A gain peak (mostly the umbrella of CH3 bonded to C) in the infrared difference spectrum (after less before, reacting groups only, field normal to the surface, 20 cm-1 line width) of the step Si-H* + Hf(NEtMe)4 → Si-Hf(NEtMe)3* + HNEtMe on (2×1)-reconstructed Si(100) surface with each dimer atom capped by a single H (cell area 1.2 nm²) was studied in r2SCAN+rVV10 (remark: the product may have lower forms), where its harmonic wavenumber equals 1383 cm-1.
Within rev-vdW-DF2, the band of the Si-C stretch of CH3 bonded to Si (mixed with the motion of the slab's own bonds; one mode per cell) at the reacting site after the step O-H* + SiMe3Cl → O-SiMe3* + HCl on amorphous SiO₂ surface with 4.1 OH groups per nm² (cell area 1.5 nm²) (remark: such values missed their lab check in r2SCAN+rVV10; one small patch, and a learned potential made the glass; the product may have lower forms; less sure, as it couples to atoms that were held) is found to have a harmonic wavenumber of 684 cm-1.